Simulation summary

single Re adatom on suspended graphene with a tetravacancy made by removing one C atom and its three neighbours, each of its 6 edge atoms terminated by one H | RPBE on r2SCAN+rVV10 geometries (remark: the same calculation in r2SCAN+rVV10 missed its lab check; a lower state that displaces an atom of the sheet isn't counted) | energy relative to an adatom on the pristine sheet at its deepest site -1.83 eV